First-principles data

PBEsol predicts that B substituting for Si (site 4 of 5) in Ti3Si5C8 (Pm) (1 in 10) (remark: doubtful) has a calculated largest gap near E<sub>F</sub> of 0.800 eV.
LDA predicts that Sb_Se in a sheet of ordered GaTe0.25Se0.25S0.5 (site fraction 1/4) (remark: doubtful: the moment doesn't fit the electron count, so bands are partly filled on this k-mesh) has a calculated largest gap near E<sub>F</sub> of 1.095 eV and a calculated HOMO-LUMO energy gap ΔE<sub>HL</sub> of 0.000 eV.
HSE06 gives Co substituting for Be in orthorhombic BeSiN2 (Pna21) (1 in 8) a calculated largest gap near E<sub>F</sub> of 4.560 eV, a calculated HOMO-LUMO energy gap ΔE<sub>HL</sub> of 4.560 eV, a net spin magnetic moment per cell of 3 μ_B and a largest on-site spin moment of 2.455 μ_B.
TASK gives Mg<sub>3</sub>Cd<sub>2</sub>HgS<sub>6</sub> (P3m1, No. 156) a calculated largest gap near E<sub>F</sub> of 2.199 eV and a calculated HOMO-LUMO energy gap ΔE<sub>HL</sub> of 2.199 eV.
DSH predicts that Y<sub>2</sub>TaNbO<sub>8</sub> (Cm, No. 8) has a calculated largest gap near E<sub>F</sub> of 6.554 eV and a calculated HOMO-LUMO energy gap ΔE<sub>HL</sub> of 6.554 eV.
PBEsol gives KFeSe2 (C2/c) a calculated largest gap near E<sub>F</sub> of 0.272 eV and a calculated HOMO-LUMO energy gap ΔE<sub>HL</sub> of 0.272 eV.
Experimentally, undoped GeTe (R3m) has an optical gap of 0.8 eV (crystalline, approximate absorption edge, probably Burstein-shifted above the true gap). r2SCAN predicts that Pb<sub>Ge</sub> in rhombohedral GeTe (substitution level 1/27) has a calculated largest gap near E<sub>F</sub> of 0.616 eV and a calculated HOMO-LUMO energy gap ΔE<sub>HL</sub> of 0.616 eV.
HSE06 predicts that neutral H<sub>i</sub> in KAgZrF<sub>6</sub> (P312, No. 149) (27-atom simulation cell) has a calculated largest gap near E<sub>F</sub> of 3.306 eV, a calculated HOMO-LUMO energy gap ΔE<sub>HL</sub> of 1.735 eV, a net spin magnetic moment per cell of 1 μ_B and a largest on-site spin moment of 0.205 μ_B.